Simulation summary

crystal & case & functional & remark & ΔE_ads, reactive, from the gas phase (exothermic < 0) [eV] \\
\hline
SiHMe3 adsorbed on bare β-Si3N4(0001) & coverage 0.67 per nm², reacted: split into SiC2H7 (on N and Si) and CH3 (on Si), 1 Si-C bond opened & RPBE-D3//r²SCAN+rVV10 & not checked against measurements; the surface is metastable, as it has a lower form; other products may be lower & -3.85 \\